| crystal | symmetry | method | remark | mixing enthalpy with respect to P-1 W3OsS4 and P-1 Cr3OsS4 [meV/atom] |
|---|---|---|---|---|
| Os2W3Cr3S8 | P1, no. 1 | HISS | doubtful: the cell isn't fully relaxed | -44.00 |